We ran r2SCAN+rVV10 on the reaction Hf(NMe2)4 → C8H23HfN4* + H* (by C-H scission; Hf(NMe2)4 = tetrakis(dimethylamido)hafnium) at a full inhibitor layer of pyrrole (bound by pyrrole → C4H4N* + ½ H2; 4.7 per nm²), less one molecule per cell, on bare W(110) (1.48 nm² cell) and found that its reacting C-H distance at the transition state is 1.78 Å, its reacting H-W distance at the transition state is 1.85 Å and its reacting C-W distance at the transition state is 2.80 Å. We ran r2SCAN+rVV10 on the reaction Ru(EtCp)2 → C14H17Ru* + H* (by C-H scission; Ru(EtCp)2 = bis(ethylcyclopentadienyl)ruthenium) at a full inhibitor layer of methanesulfonic acid (bound by MeSO3H → CH3SO3* + ½ H2; 5.7 per nm²) on bare Ru(0001) (1.57 nm² cell) (remark: an inhibitor lifts off the surface, over an unknown barrier; includes a rearrangement of the surface; the inhibitors move aside, over an unknown barrier) and found that its reacting C-H distance at the transition state is 1.65 Å, its reacting H-Ru distance at the transition state is 3.38 Å and its reacting C-Ru distance at the transition state is 2.25 Å. We ran r2SCAN+rVV10 on the reaction MoCp2H2 → C10H11Mo* + H* (by C-H scission; MoCp2H2 = bis(cyclopentadienyl)dihydridomolybdenum) at a full inhibitor layer of acetylacetone (enol) (bound by Hacac → C5H7O2* + ½ H2; 3.3 per nm²) on bare molybdenum(110) (in-plane cell area 1.54 nm²) and found that its reacting C-H distance at the transition state is 1.54 Å, its reacting H-Mo distance at the transition state is 3.14 Å and its reacting C-Mo distance at the transition state is 2.51 Å. We ran r2SCAN+rVV10 on the reaction HfCp(NMe2)3 → C11H22HfN3* + H* (by C-H scission; HfCp(NMe2)3 = (cyclopentadienyl)tris(dimethylamido)hafnium) at a full inhibitor layer of 2,2,6,6-tetramethyl-3,5-heptanedione (enol) (bound by Hthd → C11H19O2* + ½ H2; 1.3 per nm²), less one molecule per cell, on bare Cu(111) (1.48 nm² cell) (remark: the inhibitors move aside, over an unknown barrier) and found that its reacting C-H distance at the transition state is 1.84 Å, its reacting H-Cu distance at the transition state is 1.75 Å and its reacting C-Cu distance at the transition state is 3.03 Å.